r2SCAN run on HgCd5Se6 [R3, #146], Sb_{Se} defect (site 3 of 4), sublattice concentration 1/12 finished: substitution energy = 2.45 eV